Relaxed structures from a DFT study of these cases:
- an O vacancy with added N near the interface of Al2O3 on Ga-terminated GaAs(001)
- an O vacancy near the interface of Al2O3 on Ga-terminated GaAs(001)

They can include metastable forms and reference structures, such as a clean host or a free molecule. Learned potentials proposed many of the starting structures, and made any amorphous part.

A periodic cell (Al56As48Ga56H2NO94, charge +1), relaxed in r2SCAN:
257
Lattice="11.3358 0 0 0 11.3358 0 -0.0466 0.1965 31.2178" pbc="T T T"
Ga 8.672 8.714 0.159
Ga 2.58 8.834 0.224
Ga 8.169 2.756 0.253
O 1.723 4.094 0.281
Ga 5.802 5.521 0.323
Ga 0.14 11.266 0.308
Ga 5.279 0.483 0.486
Ga 2.875 2.913 0.983
As 9.832 4.3 1.372
As 1.275 7.16 1.466
As 7.082 7.275 1.486
As 4.119 10.06 1.695
As 9.911 10.066 1.737
As 1.357 1.334 1.911
As 6.982 1.465 1.871
As 4.384 4.45 1.951
Ga 8.483 5.746 2.898
Ga 11.242 2.976 2.966
Ga 2.71 5.851 3.019
Ga 11.317 8.54 3.036
Ga 5.63 8.613 2.987
Ga 8.47 0.051 3.184
Ga 5.723 2.973 3.315
Ga 2.808 11.349 3.285
As 1.353 4.35 4.433
As 9.878 7.125 4.43
As 4.191 7.227 4.444
As 9.877 1.565 4.488
As 7.026 9.958 4.518
As 4.231 1.509 4.597
As 7.164 4.435 4.551
As 1.352 9.921 4.569
Ga 11.29 0.101 5.888
Ga 2.767 2.95 5.916
Ga 5.624 5.806 5.872
Ga 11.299 5.751 5.885
Ga 8.475 8.535 5.889
Ga 5.656 0.076 5.963
Ga 8.508 2.954 5.95
Ga 2.82 8.574 5.954
As 1.375 1.495 7.328
As 7.081 1.52 7.335
As 4.23 4.364 7.295
As 1.394 7.149 7.329
As 7.045 7.165 7.339
As 9.893 9.991 7.291
As 9.918 4.348 7.356
As 4.228 9.998 7.358
Ga 8.504 0.08 8.721
Ga 5.64 2.938 8.732
Ga 2.831 5.759 8.742
Ga -0.01 8.599 8.734
Ga 2.802 0.078 8.757
Ga 11.307 2.908 8.759
Ga 8.467 5.741 8.758
Ga 5.652 8.593 8.769
As 4.249 1.491 10.133
As 1.416 4.325 10.116
As 9.902 7.174 10.129
As 7.1 10.015 10.134
As 9.895 1.478 10.17
As 7.057 4.323 10.187
As 4.224 7.186 10.178
As 1.401 9.996 10.196
Ga 2.8 2.887 11.528
Ga 0.012 5.756 11.521
Ga -0.016 0.089 11.627
Ga 5.702 0.093 11.556
Ga 8.455 2.86 11.613
Ga 5.65 5.782 11.599
Ga 8.508 8.597 11.561
Ga 2.826 8.587 11.656
As 4.194 4.305 12.903
As 9.959 4.297 12.889
As 1.41 1.53 13.004
As 1.367 7.131 13.012
As 7.083 7.232 12.978
As 4.315 10.049 12.986
As 9.905 9.98 13.015
As 7.051 1.448 13.076
Ga 8.589 5.765 14.244
Ga 2.925 0.156 14.404
Ga 5.539 2.932 14.396
Ga -0.011 2.967 14.44
Ga 2.748 5.611 14.39
Ga 0.006 8.603 14.49
Ga 5.721 8.677 14.492
Ga 8.475 11.297 14.519
As 7.103 4.39 15.531
As 4.287 7.03 15.589
As 1.657 9.929 15.719
As 9.96 1.441 15.794
As 9.889 7.08 15.801
As 4.133 1.661 15.951
As 1.327 4.346 15.956
As 7.138 9.935 16.105
Ga 8.287 2.828 16.892
Ga 0.331 0.137 16.999
Ga 5.767 5.743 17.036
Ga 5.801 0.38 17.226
Ga 3.002 8.018 17.335
Ga 0.222 6.143 17.434
Ga 8.297 7.936 17.465
Ga 2.392 2.778 17.602
N 1.251 7.661 17.822
O 7.002 1.759 17.858
H 4.99 4.745 17.937
O 6.647 7.142 17.947
O 1.341 1.294 18.178
O 8.701 3.689 18.436
O 11.246 10.465 18.474
O 4.313 8.422 18.594
O 4.706 11.232 18.66
O 11.261 5.075 18.92
O 9.408 7.818 18.882
O 2.844 3.915 18.998
Al 0.722 8.953 19.003
Al 7.517 2.423 19.498
O 2.14 10.034 19.479
Al 1.054 0.154 19.639
Al 5.81 7.623 19.562
Al 10.01 3.888 19.675
Al 3.896 9.739 19.761
Al 5.177 0.758 20.094
O 6.37 3.789 20.059
Al 4.374 4.052 20.113
Al 1.356 4.761 20.142
O 4.864 6.043 20.176
O 6.89 0.747 20.283
O 9.103 2.319 20.313
O 0.317 3.166 20.344
O 1.836 6.602 20.328
O 7.293 6.913 20.446
O 6.074 9.314 20.425
Al 8.873 7.679 20.541
O 0.061 8.62 20.631
O 4.351 2.225 20.689
Al 7.223 5.198 20.817
O 10.882 11.337 20.804
O 9.028 4.912 20.866
Al 3.437 6.678 21.05
O 1.832 1.002 21.051
O 3.841 8.423 21.111
O 8.747 9.368 21.097
Al 7.335 10.493 21.19
O 4.233 11.004 21.165
O 3.054 4.651 21.292
Al 9.711 1.162 21.387
Al 0.516 7.061 21.457
Al 10.416 9.803 21.554
Al 0.87 2.304 21.739
O 0.296 5.255 21.694
Al 3.388 1.194 21.824
O 9.907 7.136 22.028
O 8.527 0.265 22.221
Al 5.004 9.283 22.216
Al 9.966 5.261 22.411
O 6.719 5.201 22.525
O 10.734 1.892 22.652
O 6.449 10.333 22.829
O 2.13 2.806 22.886
O 3.516 6.567 22.919
O 6.007 7.879 23.029
Al 2.934 4.527 23.065
O 1.026 7.665 23.061
O 6.646 2.122 23.259
O 8.991 3.872 23.331
Al 5.365 6.197 23.335
O 10.734 9.706 23.311
O 3.97 0.862 23.457
Al 7.203 3.802 23.515
O 4.59 4.392 23.634
O 3.692 9.418 23.572
Al 7.63 0.362 23.753
Al 10.623 7.638 23.84
Al 2.62 7.936 23.816
Al 9.815 2.488 24.043
O 10.597 5.84 24.042
Al 7.112 8.877 24.072
O 1.472 0.709 24.293
Al 5.311 1.636 24.279
Al 0.357 10.686 24.461
Al 3.056 10.904 24.453
O 1.988 4.495 24.605
O 8.217 10.208 24.568
Al 1.518 2.6 24.651
O 8.758 7.829 24.674
O 8.731 1.41 24.849
O 11.137 3.106 24.998
O 1.739 9.697 25.011
O 5.276 6.297 25.088
O 6.395 0.514 25.213
O 6.788 4.217 25.163
Al 4.977 4.468 25.417
Al 10.877 4.834 25.417
O 4.651 2.66 25.523
O 2.322 7.211 25.503
Al 9.452 9.406 25.505
O 10.992 8.183 25.59
O 6.091 8.968 25.614
O 10.589 10.795 25.822
O 3.963 11.399 25.939
Al 2.236 5.496 26.059
Al 1.31 8.486 26.244
O 9.385 5.143 26.346
Al 5.842 7.349 26.343
Al 7.771 1.172 26.424
O 2.018 2.323 26.4
Al 5.631 10.534 26.364
Al 8.958 7.112 26.502
Al 3.688 1.733 26.611
Al 7.592 4.588 26.705
O 3.744 4.879 26.678
O 0.612 5.268 26.776
O 7.332 6.517 26.81
O 7.921 2.803 27.05
O 8.855 8.926 27.101
O 4.609 7.242 27.597
Al 10.531 11.104 27.55
O 6.665 11.508 27.616
O 9.063 0.694 27.81
Al 0.859 2.312 27.797
O 6.058 4.542 27.816
O 2.081 9.034 27.764
O 4.824 9.849 27.848
O 0.694 0.567 28.03
O 10.676 3.175 28.009
O 9.932 6.932 28.008
Al 10.405 5.193 28.109
O 4.351 1.691 28.221
Al 4.52 5.549 28.28
Al 9.015 2.675 28.437
Al 3.742 8.551 28.39
O 11.002 9.713 28.507
O 8.647 4.527 28.782
Al 9.649 8.563 28.76
Al 4.842 11.328 28.767
Al 1.42 10.37 28.914
O 1.858 2.844 29.148
O 3.073 5.368 29.179
Al 7.698 11.468 29.211
Al 6.97 4.883 29.298
O 3.027 11.301 29.301
Al 3.144 1.728 29.54
O 0.116 5.366 29.591
O 5.716 6.073 29.738
O 8.425 9.853 29.718
Al 1.722 4.582 29.818
O 8.29 1.859 29.884
O 3.525 8.479 30.073
O 6.017 11.46 30.087
H 10.776 0.983 30.409
O 9.793 7.743 30.477
O 1.173 10.148 30.703
O 6.904 4.236 30.933
O 3.954 1.983 31.063
Ga 10.864 6.281 31.131

A periodic cell (Al56As48Ga56H2NO94, net moment 1 μB), relaxed in r2SCAN:
257
Lattice="11.3358 0 0 0 11.3358 0 -0.0466 0.1965 31.2178" pbc="T T T"
Ga 8.668 8.703 0.171
Ga 2.574 8.823 0.235
Ga 8.167 2.746 0.269
O 1.731 4.086 0.272
Ga 5.799 5.507 0.34
Ga 0.134 11.256 0.323
Ga 5.273 0.471 0.497
Ga 2.87 2.903 0.993
As 9.828 4.287 1.385
As 1.273 7.146 1.476
As 7.08 7.261 1.495
As 4.115 10.046 1.704
As 9.907 10.052 1.748
As 1.353 1.323 1.92
As 6.978 1.45 1.879
As 4.381 4.434 1.965
Ga 8.478 5.73 2.919
Ga 11.237 2.958 2.989
Ga 2.708 5.835 3.039
Ga 5.626 8.598 3.004
Ga 11.313 8.524 3.053
Ga 8.464 0.035 3.201
Ga 5.719 2.955 3.333
Ga 2.803 11.334 3.298
As 1.351 4.333 4.449
As 9.875 7.108 4.446
As 9.871 1.547 4.505
As 4.188 7.21 4.46
As 7.021 9.941 4.533
As 4.227 1.49 4.613
As 7.16 4.416 4.568
As 1.347 9.905 4.584
Ga 11.286 0.081 5.907
Ga 2.764 2.929 5.935
Ga 11.296 5.731 5.902
Ga 5.62 5.785 5.89
Ga 8.471 8.516 5.907
Ga 5.651 0.059 5.982
Ga 8.503 2.934 5.971
Ga 2.814 8.555 5.971
As 1.371 1.475 7.347
As 4.226 4.342 7.315
As 1.391 7.128 7.349
As 9.887 9.972 7.31
As 7.077 1.5 7.358
As 9.916 4.327 7.373
As 7.041 7.145 7.356
As 4.223 9.977 7.375
Ga 8.499 0.058 8.741
Ga 5.633 2.915 8.749
Ga -0.013 8.577 8.748
Ga 2.798 0.054 8.771
Ga 11.303 2.886 8.775
Ga 2.826 5.734 8.76
Ga 8.464 5.719 8.768
Ga 5.646 8.571 8.783
As 1.416 4.294 10.142
As 9.9 7.15 10.144
As 4.242 1.463 10.154
As 9.895 1.454 10.193
As 7.054 4.302 10.202
As 4.221 7.163 10.197
As 1.396 9.975 10.215
As 7.093 9.989 10.156
Ga 2.799 2.852 11.546
Ga 0.007 5.73 11.523
Ga 8.449 2.836 11.617
Ga 5.651 5.76 11.604
Ga 8.506 8.571 11.567
Ga -0.016 11.403 11.639
Ga 5.691 11.4 11.57
Ga 2.819 8.56 11.663
As 4.192 4.283 12.912
As 9.954 4.274 12.901
As 1.419 1.485 13.047
As 1.36 7.102 13.025
As 7.09 7.205 12.997
As 4.311 10.01 13.015
As 9.903 9.955 13.031
As 7.043 1.423 13.09
Ga 8.588 5.734 14.247
Ga 2.945 0.121 14.432
Ga -0.012 2.946 14.434
Ga 5.539 2.911 14.385
Ga 2.75 5.585 14.373
Ga -0.016 8.558 14.473
Ga 5.724 8.639 14.5
Ga 8.468 11.276 14.512
As 7.106 4.359 15.545
As 4.292 6.982 15.606
As 9.957 1.42 15.797
As 9.867 7.067 15.827
As 1.642 9.867 15.76
As 4.142 1.644 15.973
As 1.331 4.331 15.958
As 7.133 9.922 16.121
Ga 8.29 2.802 16.887
Ga 0.323 0.131 16.989
Ga 5.776 5.712 17.04
Ga 5.8 0.363 17.217
Ga 3.024 8.068 17.281
Ga 0.194 6.085 17.371
Ga 8.279 7.964 17.451
Ga 2.399 2.774 17.573
O 6.999 1.746 17.872
N 1.27 7.629 17.861
H 5.02 4.713 17.972
O 6.642 7.131 17.952
O 1.338 1.291 18.174
O 8.699 3.676 18.435
O 11.236 10.467 18.48
O 4.299 8.427 18.595
O 4.702 11.218 18.667
O 11.255 5.082 18.914
O 9.388 7.849 18.883
O 2.826 3.915 18.994
Al 0.711 8.974 19.018
Al 7.516 2.429 19.493
Al 5.806 7.619 19.546
O 2.131 10.04 19.485
Al 1.05 0.168 19.63
Al 10.004 3.889 19.668
Al 3.893 9.748 19.754
Al 5.174 0.764 20.085
O 6.371 3.793 20.067
Al 4.366 4.064 20.089
Al 1.354 4.756 20.116
O 4.854 6.052 20.172
O 6.885 0.746 20.296
O 9.092 2.327 20.327
O 0.306 3.169 20.343
O 1.823 6.619 20.291
O 6.063 9.309 20.435
O 7.285 6.914 20.453
Al 8.86 7.687 20.535
O 0.053 8.628 20.636
O 4.345 2.232 20.678
Al 7.223 5.199 20.818
O 10.876 11.343 20.807
O 9.029 4.916 20.865
Al 3.425 6.687 21.035
O 1.827 1.008 21.051
O 3.819 8.433 21.113
O 8.737 9.371 21.11
Al 7.326 10.497 21.193
O 4.231 11.011 21.166
O 3.042 4.669 21.28
Al 9.705 1.167 21.391
Al 0.508 7.065 21.447
Al 10.406 9.812 21.557
Al 0.864 2.31 21.736
O 0.302 5.263 21.685
Al 3.388 1.199 21.815
O 9.904 7.139 22.024
O 8.526 0.266 22.228
Al 4.997 9.286 22.206
Al 9.969 5.264 22.404
O 6.717 5.205 22.528
O 10.732 1.896 22.655
O 6.443 10.336 22.834
O 2.121 2.818 22.882
O 3.507 6.571 22.91
O 5.997 7.884 23.028
Al 2.924 4.538 23.056
O 1.022 7.669 23.053
O 6.643 2.127 23.263
O 8.988 3.876 23.331
Al 5.358 6.2 23.327
O 10.729 9.71 23.312
O 3.962 0.871 23.454
Al 7.201 3.807 23.516
O 4.58 4.398 23.627
O 3.688 9.424 23.57
Al 7.626 0.365 23.755
Al 10.618 7.641 23.834
Al 2.616 7.941 23.808
Al 9.811 2.492 24.043
O 10.596 5.843 24.037
Al 7.102 8.883 24.069
O 1.466 0.715 24.29
Al 5.306 1.64 24.278
Al 3.051 10.91 24.448
Al 0.352 10.691 24.461
Al 1.515 2.609 24.648
O 1.984 4.502 24.602
O 8.21 10.21 24.573
O 8.753 7.831 24.672
O 8.729 1.411 24.851
O 11.133 3.111 24.998
O 1.733 9.703 25.008
O 5.269 6.301 25.082
O 6.389 0.518 25.213
O 6.782 4.22 25.165
Al 4.97 4.472 25.41
Al 10.871 4.839 25.416
O 4.644 2.664 25.521
O 2.318 7.215 25.497
Al 9.447 9.405 25.504
O 10.99 8.184 25.584
O 6.083 8.971 25.613
O 10.585 10.795 25.823
O 3.957 11.404 25.934
Al 2.231 5.5 26.059
Al 1.305 8.489 26.24
O 9.377 5.144 26.342
Al 5.835 7.35 26.339
Al 7.768 1.168 26.427
O 2.011 2.325 26.397
Al 5.624 10.537 26.366
Al 8.951 7.112 26.503
Al 3.682 1.736 26.611
Al 7.585 4.587 26.711
O 3.742 4.883 26.672
O 0.606 5.272 26.774
O 7.323 6.519 26.807
O 7.913 2.8 27.049
O 8.851 8.925 27.1
O 4.607 7.244 27.597
Al 10.526 11.101 27.553
O 6.664 11.503 27.615
O 9.06 0.693 27.807
Al 0.851 2.311 27.796
O 6.049 4.541 27.817
O 2.074 9.034 27.76
O 4.813 9.851 27.846
O 0.688 0.565 28.028
O 10.668 3.174 28.007
O 9.924 6.931 28.006
Al 10.396 5.192 28.112
O 4.343 1.688 28.222
Al 4.511 5.551 28.282
Al 9.006 2.672 28.439
Al 3.732 8.55 28.39
O 10.995 9.71 28.508
O 8.633 4.526 28.772
Al 9.642 8.561 28.768
Al 4.828 11.324 28.774
Al 1.413 10.365 28.922
O 1.855 2.845 29.141
O 3.043 5.385 29.151
Al 7.69 11.463 29.218
Al 6.956 4.872 29.304
O 3.015 11.301 29.3
Al 3.136 1.727 29.545
O 0.103 5.359 29.594
O 5.694 6.053 29.748
O 8.419 9.847 29.72
Al 1.713 4.583 29.815
O 8.282 1.854 29.884
O 3.513 8.484 30.07
O 6.008 11.454 30.087
H 10.774 0.965 30.413
O 9.788 7.735 30.477
O 1.168 10.14 30.706
O 6.902 4.225 30.936
O 3.95 1.975 31.064
Ga 10.858 6.271 31.147

A periodic cell (Al56As48Ga56H2NO94, charge +1), relaxed in HSE06:
257
Lattice="11.3358 0 0 0 11.3358 0 -0.0466 0.1965 31.2178" pbc="T T T"
Ga 8.67 8.702 0.149
Ga 8.17 2.751 0.247
O 1.763 4.112 0.241
Ga 2.572 8.828 0.23
Ga 5.805 5.496 0.313
Ga 0.132 11.261 0.307
Ga 5.273 0.476 0.487
Ga 2.87 2.913 0.977
As 9.815 4.299 1.375
As 1.256 7.156 1.462
As 7.066 7.271 1.466
As 4.104 10.062 1.697
As 9.895 10.061 1.73
As 1.337 1.344 1.904
As 6.97 1.471 1.867
As 4.379 4.45 1.953
Ga 8.459 5.749 2.897
Ga 11.22 2.976 2.974
Ga 2.692 5.851 3.017
Ga 11.295 8.537 3.038
Ga 5.611 8.609 2.981
Ga 8.451 0.049 3.181
Ga 5.706 2.971 3.324
Ga 2.786 11.354 3.283
As 1.329 4.356 4.431
As 9.846 7.129 4.428
As 4.162 7.235 4.439
As 9.849 1.569 4.487
As 6.998 9.962 4.511
As 4.203 1.514 4.598
As 7.139 4.446 4.553
As 1.322 9.927 4.564
Ga 11.261 0.105 5.884
Ga 2.735 2.954 5.915
Ga 8.478 2.959 5.947
Ga 5.588 5.814 5.866
Ga 11.266 5.754 5.879
Ga 8.441 8.54 5.886
Ga 5.625 0.078 5.96
Ga 2.786 8.582 5.952
As 1.338 1.503 7.328
As 7.043 1.532 7.333
As 4.188 4.38 7.293
As 1.35 7.159 7.327
As 7 7.178 7.337
As 9.853 10.002 7.288
As 9.882 4.355 7.356
As 4.187 10.012 7.361
Ga 8.463 0.091 8.71
Ga 5.598 2.956 8.716
Ga 2.775 5.764 8.735
Ga 8.421 5.75 8.74
Ga 11.278 8.607 8.726
Ga 2.764 0.097 8.758
Ga 11.263 2.909 8.753
Ga 5.603 8.602 8.764
As 4.199 1.535 10.138
As 1.356 4.33 10.123
As 9.842 7.186 10.126
As 7.046 10.039 10.128
As 9.848 1.486 10.179
As 7.016 4.335 10.182
As 4.163 7.196 10.175
As 1.352 10.008 10.19
Ga 5.658 0.14 11.526
Ga 2.75 2.921 11.543
Ga 11.264 5.747 11.499
Ga 8.442 8.616 11.54
Ga 11.28 0.096 11.614
Ga 8.405 2.872 11.607
Ga 5.595 5.792 11.569
Ga 2.757 8.592 11.644
As 9.884 4.31 12.919
As 4.15 4.354 12.931
As 4.265 10.085 12.936
As 1.36 1.536 13.021
As 1.282 7.112 12.988
As 7.008 7.242 12.962
As 9.857 9.986 13.007
As 6.998 1.478 13.091
Ga 8.45 5.755 14.237
Ga 2.879 0.128 14.389
Ga 5.463 2.945 14.398
Ga 11.3 2.995 14.436
Ga 2.731 5.716 14.403
Ga 5.626 8.708 14.435
Ga 11.205 8.503 14.45
Ga 8.461 11.336 14.482
As 6.919 4.476 15.584
As 1.566 9.838 15.63
As 4.025 7.353 15.652
As 9.938 1.47 15.799
As 9.783 6.991 15.836
As 4.099 1.619 15.968
As 1.371 4.324 15.959
As 7.088 9.975 16.041
Ga 8.223 2.901 16.874
Ga 0.352 0.126 17.01
Ga 5.509 5.965 17.027
Ga 5.815 0.402 17.205
Ga 0.214 6.014 17.347
Ga 8.14 8.032 17.318
Ga 2.406 2.714 17.607
N 0.844 7.716 17.845
O 7.001 1.779 17.859
H 4.806 4.937 17.972
O 6.606 7.187 17.97
O 1.394 1.179 18.22
O 8.716 3.674 18.446
O 11.215 10.44 18.48
O 4.251 8.263 18.738
O 4.799 11.255 18.695
Ga 2.388 8.132 18.753
Al 10.97 8.723 18.751
O -0.02 4.963 18.896
O 9.296 8.083 18.854
O 2.829 3.869 19.045
Al 7.567 2.434 19.476
O 2.376 9.921 19.494
Al 5.819 7.598 19.601
Al 1.154 11.255 19.641
Al 10.036 3.851 19.675
Al 4.207 9.776 19.804
O 6.397 3.773 20.049
Al 5.229 0.847 20.103
Al 4.384 4.069 20.133
Al 1.37 4.65 20.128
O 6.936 0.791 20.298
O 9.153 2.299 20.3
O 4.938 5.969 20.291
O 2.021 6.843 20.266
O 6.127 9.355 20.28
O 7.327 6.897 20.433
O 0.339 3.138 20.451
Al 8.851 7.716 20.595
O 11.235 8.607 20.557
O 4.355 2.264 20.731
O 9.061 4.912 20.844
Al 7.234 5.178 20.817
O 10.921 11.288 20.82
O 1.892 0.867 21.064
O 8.714 9.383 21.138
Al 3.547 6.67 21.163
O 4.034 8.402 21.211
Al 7.318 10.522 21.175
O 4.365 11.046 21.196
O 3.007 4.722 21.305
Al 9.749 1.138 21.372
Al 0.602 7.161 21.379
O 0.339 5.406 21.532
Al 10.372 9.815 21.611
Al 0.914 2.156 21.746
Al 3.436 1.162 21.846
O 9.859 7.153 22.066
O 8.561 0.252 22.216
Al 10.023 5.294 22.353
Al 5.047 9.261 22.383
O 6.765 5.182 22.534
O 10.771 1.811 22.668
O 6.486 10.314 22.826
O 2.168 2.756 22.864
O 3.564 6.571 22.989
O 1.072 7.716 22.998
Al 2.972 4.482 23.08
O 6.081 7.857 23.086
O 6.684 2.108 23.275
O 9.053 3.857 23.3
O 10.752 9.681 23.334
Al 5.425 6.166 23.381
O 3.999 0.847 23.487
Al 7.265 3.785 23.52
O 4.626 4.386 23.645
O 3.73 9.41 23.647
Al 7.674 0.335 23.758
Al 10.654 7.623 23.818
Al 2.634 7.939 23.851
Al 9.846 2.462 24.026
O 10.691 5.818 23.983
Al 7.195 8.822 24.132
O 1.5 0.681 24.298
Al 5.356 1.613 24.298
Al 0.384 10.663 24.477
Al 3.079 10.908 24.494
Al 1.542 2.574 24.647
O 2.007 4.457 24.586
O 8.272 10.18 24.562
O 8.786 7.8 24.692
O 8.766 1.387 24.842
O 11.165 3.085 24.978
O 1.764 9.672 25.014
O 5.334 6.275 25.122
O 6.436 0.477 25.209
O 6.846 4.214 25.158
Al 5.039 4.449 25.448
Al 10.899 4.816 25.382
O 4.704 2.644 25.536
O 2.312 7.186 25.501
Al 9.503 9.379 25.514
O 11.024 8.164 25.564
O 6.144 8.95 25.644
O 10.624 10.772 25.833
Al 2.247 5.465 26.05
O 4 11.398 25.958
O 9.414 5.148 26.303
Al 1.322 8.468 26.257
Al 7.803 1.144 26.422
O 2.042 2.301 26.391
Al 5.881 7.333 26.377
Al 5.666 10.519 26.387
Al 8.985 7.093 26.511
Al 3.72 1.734 26.621
O 3.757 4.859 26.646
Al 7.635 4.573 26.721
O 0.624 5.236 26.746
O 7.367 6.507 26.846
O 7.933 2.776 27.026
O 8.892 8.904 27.099
O 4.617 7.241 27.591
Al 10.547 11.088 27.563
O 6.696 11.493 27.61
O 9.086 0.686 27.797
Al 0.867 2.299 27.788
O 6.04 4.531 27.762
O 2.096 9.027 27.758
O 4.841 9.839 27.857
O 0.704 0.557 28.027
O 10.68 3.164 27.991
O 9.975 6.917 27.992
Al 10.424 5.175 28.08
O 4.362 1.681 28.233
Al 4.495 5.544 28.255
Al 9.02 2.654 28.416
Al 3.75 8.543 28.397
O 11.023 9.694 28.502
O 8.61 4.52 28.691
Al 9.672 8.545 28.765
Al 4.833 11.314 28.781
Al 1.433 10.358 28.921
O 1.87 2.841 29.126
O 2.996 5.411 29.068
Al 7.701 11.459 29.215
Al 6.938 4.855 29.258
O 3.029 11.296 29.289
Al 3.141 1.718 29.541
O 0.091 5.333 29.583
O 5.66 6.005 29.717
O 8.435 9.848 29.705
Al 1.713 4.585 29.785
O 8.297 1.855 29.866
O 3.517 8.488 30.07
O 6.02 11.453 30.082
H 10.77 0.966 30.389
O 9.786 7.726 30.461
O 1.179 10.152 30.699
O 6.925 4.237 30.897
O 3.944 1.972 31.059
Ga 10.858 6.261 31.129
